Computed values

- AgMg2InS4 (I-42m), (001) surface, ending in half a plane of Mg over 2 S, from the bulk band edges: HSE electron affinity 3.35 eV
- Cd2Mn3O8 (C2/m, #12), (001) surface, Cd-terminated, with 2 O beneath, from the bulk band edges: r2SCAN+U electron affinity 4.13 eV
- MgIn2Se2S2 (R-3m, #166), (0001) surface, Se-terminated, with In beneath, from the bulk band edges: r2SCAN+rVV10 electron affinity 4.39 eV
- Ca4GeSe5 (I4), (130) surface, ending in Ca4GeSe5 over Ca4GeSe5, from the bulk band edges: HSE electron affinity 2.08 eV
- CoInTiS3 (P21/m, #11), (10-2) surface, terminated by S (out of TiS), with Ti (out of TiS) and InS beneath, from the bulk band edges: HSE electron affinity 4.39 eV
- Sn2H3CPO3Cl2 (P-1, #2), (01-1) surface, terminated by H (out of SnH), with HC (out of HCOCl), Sn, H, O, half a layer of P2O2, OCl (out of HCOCl), Cl, Sn (out of SnH) and SnH beneath, from the bulk band edges: HSE electron affinity 1.61 eV
- CuAuF5 (P-1), (010) surface, ending in half a plane of Au over F, from the bulk band edges: r²SCAN electron affinity 6.82 eV
- Ge3N4 (P31c), (11-20) surface, ending in half a plane of N over Ge, from the bulk band edges: r²SCAN electron affinity 4.87 eV
- Ca6HfO8 (Fm-3m), (210) surface, ending in O over Ca4O2, from the bulk band edges: HSE electron affinity -0.48 eV
- open-framework Si (Si24), (001) surface, Si-terminated, with Si and Si beneath, from the bulk band edges: r²SCAN electron affinity 4.06 eV; vs experiment: Si (diamond, Fd-3m): electron affinity = 4.01 eV (298 K)
- NaYO2 (C2/c, #15), (24-1) surface, NaYO2-terminated, with NaYO2 beneath, from the bulk band edges: r²SCAN electron affinity -0.16 eV
- CaAgVO4 (Pnma, #62), (001) surface, terminated by half a layer of O, with half a layer of O, Ag, V, 2 O, Ca, Ca, 2 O, V, Ag and 2 O beneath, from the bulk band edges: r²SCAN electron affinity 4.02 eV
- MnFe(BO3)2 (P-1), (11-1) surface, ending in 2 O over MnFeB2O2, from the bulk band edges: r2SCAN+U electron affinity 6.07 eV
- LaIr3Si7 (R-3c, #167), (11-23) surface, Si-terminated, with 2 Si beneath, from the bulk band edges: r²SCAN electron affinity 4.12 eV
- CdI2-type TiCl2 (P-3m1), (11-21) surface, ending in Cl over Ti, from the bulk band edges: r2SCAN+U+rVV10 electron affinity 2.82 eV
- BaTa2O6 (Pbam, #55), (100) surface, O-terminated, with O and O beneath, from the bulk band edges: HSE electron affinity 2.66 eV